Computed values

When Zn2PI in I-42d, #122 is calculated with r2SCAN+rVV10, the lowest optical phonon frequency ω_opt(Γ) is 50 cm^-1, the max. Gamma-point phonon frequency (incl. LO/TO splitting) is 428 cm^-1 and the mean infrared-active phonon frequency is 91 cm^-1.

When rock-salt stannous telluride (without spin polarization) is calculated with r2SCAN meta-GGA, the calculated density is 6.33 g/cm3 and the atomisation energy per atom is 3.03 eV per atom. As measured, SnTe (Fm-3m) has a density of 6.445 g/cm³ (single crystal, 300 K) and a cohesive energy of 568 kJ/mol (heats of formation).